{"compound": "La4OsRhFe2Si8", "space_group": "Cm", "method": "r²SCAN", "ΔH_f [eV per atom]": -0.72}
{"compound": "Al3GaS4F4", "space_group": "P3m1", "method": "rVV10", "ΔH_f [eV per atom]": -2.01}
{"compound": "In4B4P2SbAs5", "space_group": "I-42m", "method": "LDA", "remark": "doubtful: it includes the strain energy of another functional's geometry", "ΔH_f [eV per atom]": 0.16}
{"compound": "Nb2TiSe6", "space_group": "C2/m", "system": "sheet, 1 layer", "method": "HSE06+D3(BJ)", "remark": "doubtful: it includes the strain energy of another functional's geometry", "ΔH_f [eV per atom]": -0.84}